First-principles data

| compound | system | method | remark | result |
|---|---|---|---|---|
| film of rock-salt MgO (100) on hexagonal Ru (10-10) | - | r2SCAN+rVV10 | this method missed its lab check | normal component of the film's electronic dielectric tensor 3.02 |
| WSi2 (110) contact to ML ZrSe3 | - | r2SCAN+rVV10 with HSE06 band edges | the sheet didn't stay whole; this method failed a lab check: a barrier's change between two contacts, against spectra | barrier height ΦBn 0.293 eV; barrier height ΦBp 0.931 eV |
| YPb3 on Ge(001) | - | r2SCAN | - | specific interfacial energy 0.30 J m⁻² |
| HfO2 (001) (baddeleyite structure) covered by Pd (111) | - | r2SCAN+rVV10 with HSE06 band edges | - | barrier height ΦBn 2.21 eV |
| chalcopyrite AgAlTe2 (101)/tetragonal AgInSe2 (101) heterojunction, lattice match 2 | - | HSE06 | not checked against measurements | band offset VBM(AgAlTe2) − VBM(AgInSe2) 0.46 eV; band offset CBM(AgAlTe2) − CBM(AgInSe2) 1.53 eV |
| B replacing Si at the interface between Si(110) and SiO2, abrupt interface structure | at a coverage of 1.59 × 10¹⁴ atoms cm⁻² | HSE06 | a nearly equal site gives another shift; includes band bending; an idealized interface; this method failed its lab check | dopant-induced potential step at the SiO2/Si interface (positive when SiO2 bands rise relative to Si) 0.32 eV |
| tetragonal InGaAs2 (001) [zincblende (100)]/chalcopyrite MgGeP2 (001) heterojunction | - | r2SCAN+rVV10 with HSE06 band edges | not checked against measurements | band offset VBM(InGaAs2) − VBM(MgGeP2) 0.78 eV; band offset CBM(InGaAs2) − CBM(MgGeP2) -0.74 eV |
| Re3B on ZnO(000-1) | - | r2SCAN with HSE06 band edges | this method failed its lab check | barrier height ΦBn -0.18 eV; barrier height ΦBp 2.67 eV |